Simulation summary

* theta-tantalum nitride [P-6m2, #187], platinum on the tantalum site: PBEsol (remark: a doubtful electronic state; not checked against measurements) change in formation energy at a hydrostatic volume change of -1.5% 63 meV, change in formation energy at a hydrostatic volume change of +1.5% -66 meV, change in formation energy at -2% biaxial strain in the (001) plane 193 meV, change in formation energy at +2% biaxial strain in the (001) plane -268 meV, change in formation energy at -1% strain under uniaxial stress along [100] 42 meV, change in formation energy at +1% strain under uniaxial stress along [100] -39 meV
* hydroxylated monoclinic HfO2(-111), with 2.3 terminal OH and 2.3 bridging OH per nm², C atom (bonded to H, O and 2 C) of intact adsorbed AlMe2(OiPr), coverage 0.76 per nm²: PBEsol ΔSCF on r²SCAN+rVV10 geometries (remark: not checked against measurements) core-level C 1s binding-energy shift (relative to C bonded to H, O and 2 C in gaseous AlMe2(OiPr)) -0.88 eV